First-principles data

r2SCAN+SOC gives cubic BK2O4Sc in F-43m, #216 (remark: doubtful) a directionally averaged hole effective mass (harmonic mean) of 1.694 m_e.